DFT results

Be2 Ni3 Si4 [P3̄m1, #164] by r2SCAN, from the optical spectrum -> Drude plasma frequency 7.29 eV
BaPtSn3 [Pm-3m] by r2SCAN, from the optical spectrum -> Drude plasma frequency 4.55 eV
AcSbTe [P4/nmm] by r2SCAN, from the optical spectrum -> Drude plasma frequency 4.23 eV
Cu1 Rb1 Te2 [P4/nmm, #129] by r2SCAN+rVV10, from the optical spectrum -> Drude plasma frequency 4.99 eV
InNbS2 [P-6m2] by r2SCAN+rVV10, from the optical spectrum -> Drude plasma frequency 2.18 eV
As1 Na7 Pd4 [P4/mmm, #123] by r2SCAN, from the optical spectrum -> Drude plasma frequency 4.34 eV
Pt1 Zr3 [Pm3̄n, #223] by r2SCAN+rVV10, from the optical spectrum -> Drude plasma frequency 3.91 eV
B5 Os3 Sr2 [C2, #5] by r2SCAN, from the optical spectrum -> Drude plasma frequency 2.64 eV
CaHgIn6 [Fm-3m] by r2SCAN, from the optical spectrum -> Drude plasma frequency 7.08 eV
B1 Co1 V1 [Pnma, #62], wavelength: 450, thickness: 10 by PBEsol, from the optical spectrum -> Drude plasma frequency 3.46 eV
C1 Hf3 N2 [Immm, #71], wavelength: 800, thickness: 10 by PBEsol, from the optical spectrum -> Drude plasma frequency 7.25 eV
Ge1 Sn1 Sr1 [Cmcm, #63] by r2SCAN, from the optical spectrum -> Drude plasma frequency 4.86 eV
F1 N2 Si1 Ti1 [R3m, #160] by r2SCAN+rVV10, from the optical spectrum -> Drude plasma frequency 2.13 eV
LiMg2In [Fm-3m], wavelength: 250, thickness: 10 by PBE, from the optical spectrum -> Drude plasma frequency 4.92 eV
Ca1 Ga1 Sn1 [P6₃/mmc, #194], wavelength: 300, thickness: 10 by PBEsol, from the optical spectrum -> Drude plasma frequency 2.01 eV
Hf4C3F2 [P-3m1] by r2SCAN+rVV10, from the optical spectrum -> Drude plasma frequency 3.82 eV
NaTe3 [Cmcm] by r2SCAN+rVV10, from the optical spectrum -> Drude plasma frequency 7.78 eV
C8 Cd3 Si8 [P3m1, #156], wavelength: 633, thickness: 10 by r2SCAN, from the optical spectrum -> Drude plasma frequency 2.92 eV
layered perovskite Sr₂MoO₄ by r2SCAN, from the optical spectrum -> Drude plasma frequency 2.40 eV
Ge1 Sr3 Tl2 [Cmcm, #63] by r2SCAN+rVV10, from the optical spectrum -> Drude plasma frequency 2.60 eV
H3 Rh1 Y1 [Cmcm, #63], wavelength: 633, thickness: 10 by r2SCAN, from the optical spectrum -> Drude plasma frequency 4.02 eV
LiMoO3 [Pnma], wavelength: 633, thickness: 10 by PBEsol, from the optical spectrum -> Drude plasma frequency 4.79 eV
NiAs-type PtSb, wavelength: 1064, thickness: 10 by PBEsol, from the optical spectrum -> Drude plasma frequency 6.54 eV
cubic CaAuBi by r2SCAN, from the optical spectrum -> Drude plasma frequency 1.73 eV